{"formula": "a-InGaZnO4 (cooling rate 270 K/ps)", "case": "O atom (bonded to 2 Ga and 1 Zn; 3.43 Å from the defect) at interstitial H (charge -1; as a hydroxyl; nearest metals Zn at 2.4 Å, Zn at 2.5 Å, In at 2.7 Å, In at 2.8 Å and Ga at 3.2 Å)", "xc": "HSE06 on r2SCAN geometries", "remark": "such values missed their lab check; a learned potential made the glass; metals trap two of the electrons, and in HSE06 such forms are almost never as stable as charge +1", "electric quadrupole coupling constant C_Q of the O-17 nucleus [MHz]": 4.10}